At the HISS level, Si-site Zn near the a-SiO2/a-InGaZnO4 interface (2.1 Å into the amorphous SiO2 from interface 2, at a site bonded to 4 O) (remark: one site in one model; a metastable level in HSE06; includes a wider rearrangement of the stack; not converged with the cell's size; the same calculation in HSE06 missed its lab check) shows a thermodynamic transition level ε(-1/-2) relative to the valence band maximum of amorphous InGaZnO4 of 2.28 eV.
According to HSE06 hybrid DFT, N on O's site near the interface of amorphous Al2O3 on amorphous InGaZnO4 (2.7 Å into the amorphous InGaZnO4 from interface 2) (remark: one site in one model; the defect moves or rebonds away from this site; an unsure charge correction; this method missed its lab check) has a thermodynamic transition level ε(+5/+4) relative to the valence band maximum of amorphous InGaZnO4 of 1.34 eV.